Crystal  Symmetry  Theory  Result  observed
FrCeCl5  Immm  r²SCAN+U shifted to the HSE06 gap  refractive index along the a axis at 589 nm 1.76; RI at 589 nm (along b) 1.94; refractive index nc at 589 nm 1.89  -
HgMnO3  P-1  r²SCAN+U shifted to the HSE06 gap  RI at 589 nm (vibration direction 31° from a) 2.81; refractive index at 18° from [001] at a wavelength of 589 nm 2.88; real part of the refractive index at 589 nm with the electric field 21° off the b axis 2.90  -
Cs5SbS4F2  Amm2  r²SCAN+rVV10 shifted to the HSE06 gap  refractive index along the a axis at 589 nm 1.84; RI at 589 nm (along b) 1.82; refractive index nc at 589 nm 1.84  -
C34H22N6O14Zn4  P-1  r²SCAN+rVV10 shifted to the HSE06 gap  real part of the refractive index at 589 nm with the electric field 41° off the b axis 1.67; RI at 589 nm (vibration direction 15° from a) 1.86; refractive index at 27° from [001] at a wavelength of 589 nm 1.95  -
Sr2PtCl8  C2/m  r²SCAN+rVV10 shifted to the HSE06 gap  RI at 589 nm (along b) 1.90; RI at 589 nm (vibration direction 8° from a) 1.91; n(589 nm) nearly ⊥ ab 1.96  -
NaMnBr3  Ama2  r²SCAN+U+rVV10 shifted to the HSE06 gap  refractive index along the a axis at 589 nm 1.75; RI at 589 nm (along b) 1.73; refractive index nc at 589 nm 1.77  -
KSr2PuCl8  P2/m  r²SCAN+rVV10 shifted to the HSE06 gap  refractive index along c* at a wavelength of 589 nm 1.60; refractive index along the a axis at 589 nm 1.61; RI at 589 nm (along b) 1.63  -
CuMnP2O7  C2  r²SCAN+U shifted to the HSE06 gap  refractive index at 17° from [001] at a wavelength of 589 nm 1.78; RI at 589 nm (vibration direction 33° from a) 1.91; RI at 589 nm (along b) 4.06  -
Sr2Te3O8  C2/c  r²SCAN shifted to the HSE06 gap  RI at 589 nm (vibration direction 44° from a) 1.74; RI at 589 nm (along b) 1.75; refractive index at 38° from [001] at a wavelength of 589 nm 1.85  -
Cs3MnF6  I4/mmm  r²SCAN+U shifted to the HSE06 gap  refractive index at 589 nm (E ⊥ c) 1.54; refractive index nc at 589 nm 1.49  -
Zr2Ir2BiSb  Pm  r²SCAN shifted to the HSE06 gap  refractive index at 8° from [001] at a wavelength of 589 nm 4.67; RI at 589 nm (along b) 4.68; refractive index nearly perpendicular to (100) at a wavelength of 589 nm 4.69  -
K3Sm2AcSe6  C2/m  r²SCAN+rVV10 shifted to the HSE06 gap  refractive index along c* at a wavelength of 589 nm 2.28; RI at 589 nm (along b) 2.44; refractive index along the a axis at 589 nm 2.44  -
MnSnBr4  C2/m  r²SCAN+U+rVV10 shifted to the HSE06 gap  refractive index nearly perpendicular to (100) at a wavelength of 589 nm 2.19; RI at 589 nm (along b) 2.29; refractive index at 8° from [001] at a wavelength of 589 nm 2.37  -
CsAgBaCl4  P21/m  r²SCAN+rVV10 shifted to the HSE06 gap  RI at 589 nm (along b) 1.73; RI at 589 nm (vibration direction 51° from a) 1.76; refractive index at 31° from [001] at a wavelength of 589 nm 1.78  -
C7H4N4O3Zn  P21/c  r²SCAN+rVV10 shifted to the HSE06 gap  RI at 589 nm (vibration direction 30° from a) 1.59; RI at 589 nm (along b) 1.91; refractive index at 50° from [001] at a wavelength of 589 nm 2.06  -
alpha-GaGeTe  -  r²SCAN+rVV10 shifted to the HSE06 gap  refractive index at 589 nm (E ⊥ c) 3.71; refractive index nc at 589 nm 3.73  -
SrLaCoRuO6  Pc  r²SCAN+U shifted to the HSE06 gap  refractive index along the a axis at 589 nm 2.74; refractive index along c* at a wavelength of 589 nm 2.80; RI at 589 nm (along b) 2.84  -
TiW3(PO4)6  P1  r²SCAN+U shifted to the HSE06 gap  RI at 589 nm (vibration direction 65° from a) 1.86; RI at 589 nm (vibration direction 26° from a) 1.92; refractive index at 16° from [001] at a wavelength of 589 nm 2.00  -
Na2Ni2PtO6  C2/m  r²SCAN+U shifted to the HSE06 gap  refractive index at 7° from [001] at a wavelength of 589 nm 2.17; RI at 589 nm (along b) 2.85; refractive index nearly perpendicular to (100) at a wavelength of 589 nm 3.23  -
Cs2CdCl2F2  I4/mmm  r²SCAN+rVV10 shifted to the HSE06 gap  refractive index at 589 nm (E ⊥ c) 1.66; refractive index nc at 589 nm 1.71  -
erniggliite (Tl2SnAs2S6)  -  r²SCAN+rVV10 shifted to the HSE06 gap  refractive index at 589 nm (E ⊥ c) 3.33; refractive index nc at 589 nm 3.10  -
RbK2UF6  R3  r²SCAN+U shifted to the HSE06 gap  refractive index at 589 nm (E ⊥ c) 1.48; refractive index nc at 589 nm 1.47  -
TiS2  P6_3mc  r²SCAN+rVV10 shifted to the HSE06 gap  refractive index at 589 nm (E ⊥ c) 4.47; refractive index nc at 589 nm 3.53  TiS2 (P-3m1): refractive index 3.7, refractive index 3.79 (at 589 nm, only one index listed)
Ba3LaRhO6  R-3c  r²SCAN shifted to the HSE06 gap  refractive index at 589 nm (E ⊥ c) 2.14; refractive index nc at 589 nm 2.24  -
Sr3LaMn2W2O12  P1  r²SCAN+U shifted to the HSE06 gap  refractive index at 21° from [001] at a wavelength of 589 nm 2.29; RI at 589 nm (vibration direction 46° from a) 2.34; real part of the refractive index at 589 nm with the electric field 45° off the b axis 2.48  -
KPu(SO4)2  P-1  r²SCAN shifted to the HSE06 gap  real part of the refractive index at 589 nm with the electric field 22° off the b axis 1.65; RI at 589 nm (vibration direction 37° from a) 1.68; refractive index at 38° from [001] at a wavelength of 589 nm 1.69  -
Na3SmBr6  R-3  r²SCAN+rVV10 shifted to the HSE06 gap  refractive index at 589 nm (E ⊥ c) 1.77; refractive index nc at 589 nm 1.80  -
Rb3KMn2Cl8  P-3m1  r²SCAN+U+rVV10 shifted to the HSE06 gap  refractive index at 589 nm (E ⊥ c) 1.60; refractive index nc at 589 nm 1.63  -
Na3FeSe3  P2_1/c  r²SCAN shifted to the HSE06 gap  RI at 589 nm (along b) 2.49; refractive index at 25° from [001] at a wavelength of 589 nm 2.59; RI at 589 nm (vibration direction 55° from a) 2.61  -
LiBaYS3  Cmcm  r²SCAN shifted to the HSE06 gap  refractive index along the a axis at 589 nm 2.38; RI at 589 nm (along b) 2.32; refractive index nc at 589 nm 2.33  -
AgCd2PuO6  R3  r²SCAN shifted to the HSE06 gap  refractive index at 589 nm (E ⊥ c) 3.59; refractive index nc at 589 nm 3.87  -
Cs2TiTeSe2  Cmcm  r²SCAN+rVV10 shifted to the HSE06 gap  refractive index along the a axis at 589 nm 2.51; RI at 589 nm (along b) 2.94; refractive index nc at 589 nm 2.24  -